An added Ru atom in Ru2Si [Pnma] (having taken the site of one Si, which it pushed off) was studied in RPBE + dilute-defect thermodynamics (remark: not checked against measurements; may depend on the cell's size), where its effective formation energy at low temperature (stoichiometric crystal) equals 3.37 eV.